Simulation summary

Ti8Mo2NiPt (I4/mmm)
functional: PBEsol
volume: 15.3 Å³ per atom

AgZnAsSe4 (I-4)
functional: r²SCAN+D3(BJ)-ATM
lowest optical phonon at the zone centre (negative if imaginary): 45.88 cm⁻¹

Rb2PdOSe (Imm2), sheared by +3.6% between the [010] and [001] axes
functional: PET-OMat-S (machine-learned potential)
energy relative to the unstrained cell: 0.566 meV/atom
shear stress: 0.206 GPa

Hf2GaAs3 (P-4m2)
functional: PBEsol
resistivity times mean free path, ρλ (in the basal plane): 14.39 10⁻¹⁶ Ω m²
Poisson's ratio (Hill average): 0.254
longitudinal speed of sound in a polycrystal: 4.672 km/s
transverse speed of sound in a polycrystal: 2.682 km/s
elastic Debye temperature: 338.2 K